Simulation summary

amorphous SiO<sub>2</sub> film with TiN(001) top and bottom electrodes and 1.7 × 10¹⁴ cm⁻² of extra oxygen, O atom (bonded to 1 Si at 1.62 Å and 1 La at 2.20 Å with an angle of 149°; bonded to the added La; 3.7 Å into the amorphous SiO2 from the electrode's outer plane) at La on Si's site (2.9 Å into the amorphous SiO2 from the electrode's outer plane) in a stack; r²SCAN ΔSCF (remark: atoms' shifts narrowly missed their lab check; one small model of the interface; atoms move off their sites; the shift's zero is unsure by a few tenths of an eV); ΔE<sub>B</sub>(O 1s) relative to the mean E<sub>B</sub> 3 to 5.5 Å from the metal in amorphous SiO<sub>2</sub> without the defect: -2.14 eV
amorphous In-Ga-Zn-O (In:Ga:Zn = 5:1:3), O atom (neighbours Zn at 1.96 Å (which has 3 O), Zn at 2.05 Å (5 O), In at 2.13 Å (6 O), In at 2.28 Å (5 O); 2.53 Å from the defect) at an O vacancy with one H 3.0 Å away (charge -1; as H on metal; the missing O was bonded to 1 Ga and 2 Zn; the metals nearest to the vacant site are Ga at 1.6 Å, Zn at 1.7 Å, Zn at 2.0 Å, Zn at 3.0 Å and Zn at 3.2 Å); LAK ΔSCF on r²SCAN geometries (remark: not checked against measurements; a learned potential made the glass; it may ionize in a larger cell; metals trap two of the electrons, and in HSE06 such forms are almost never as stable as charge +1; without the cell's charged background, about 0.2 eV higher per unit of positive charge); ΔBE(O 1s) relative to the O mean in the defect-free film: -0.64 eV